Simulation summary

According to r2SCAN meta-GGA, Cr3C2 [Fddd] has a max. atomic moment of 1.69 Bohr magnetons, a magnetization of 0.00 T, a modulus of the electron spin polarization P(E$_F$) of 0.00 % and a ferromagnetic stabilization energy relative to the lowest competing magnetic order of -76 meV per magnetic atom.
At the r2SCAN meta-GGA level, HgO$_{56}$P$_{16}$Si$_7$ [P$\bar{3}$, no. 147] (remark: the magnetic order is undecided) shows a max. atomic moment of 0.49 Bohr magnetons and a magnetization of 0.02 T.